## scheelite hafnium germanate, +2.4% uniaxial deformation along [100], cell otherwise fixed
PBEsol results
uniaxial tensile stress (negative in compression): 9.668 GPa

## Mg3Zn2Te5 (I-4m2, No. 119), +2.25% uniaxial deformation along [001], cell otherwise fixed
mBEEF results
uniaxial tensile stress (negative in compression): 1.386 GPa

## In4N3As (P3m1, No. 156), ε_[0001] = -3.6%, uniaxial
r2SCAN results
uniaxial tensile stress (negative in compression): -4.740 GPa

## L12 Au3Cu, ε_[111] = -3%, uniaxial
HSE06 results
uniaxial tensile stress (negative in compression): -3.209 GPa

## CuAu-ordered CuAlSe2 (P-4m2), +0.8% uniaxial strain along [110]
vdW-DF-cx results
uniaxial tensile stress (negative in compression): 0.297 GPa

## WRu4Al3 (I4/mmm), -0.75% uniaxial strain along [100]
MACE-MPA-0 (machine-learned potential) results
uniaxial tensile stress (negative in compression): -2.798 GPa

## Sr2FeO2F2 (I4/mmm), -2.4% uniaxial strain along [110]
r2SCAN results
remark: doubtful: two programs disagree under PBEsol
uniaxial tensile stress (negative in compression): -4.533 GPa

## CsYHgF6 (P312, No. 149), ε_[0001] = +2%, uniaxial
TM results
uniaxial tensile stress (negative in compression): 0.199 GPa

## NaIrF6 (R-3, No. 148), +3% uniaxial deformation along [1-100], cell otherwise fixed
r2SCAN results
uniaxial tensile stress (negative in compression): 0.314 GPa

## ZrTiSnS6 (P3m1, No. 156), ε_[11-20] = +1%, uniaxial
rVV10 results
uniaxial tensile stress (negative in compression): 1.141 GPa

## LiHSe (lithium hydrogen selenide) (Cc, No. 9), ε_[001] = +1.6%, uniaxial
MS1 results
remark: doubtful: the cells may differ in a second way, such as a distortion that only some of them made, so their differences needn't come from the stated change
uniaxial tensile stress (negative in compression): 0.498 GPa

## LiSn2I5 (C2), -1% uniaxial strain along [100]
mBEEF results
uniaxial tensile stress (negative in compression): -0.123 GPa

## Au2In2Sb (P-3m1, No. 164), ε_[11-20] = -1.5%, uniaxial
PBEsol results
remark: doubtful: the k-mesh, or the interpolation on it, may be too coarse
uniaxial tensile stress (negative in compression): 0.118 GPa

## Hf2Mn3Fe (R-3m, No. 166), ε_[0001] = +2%, uniaxial
r2SCAN results
remark: doubtful
uniaxial tensile stress (negative in compression): 4.526 GPa

## CdAs2 (cadmium diarsenide) (I4122, No. 98), -2.25% uniaxial deformation along [110], cell otherwise fixed
TM results
uniaxial tensile stress (negative in compression): -1.935 GPa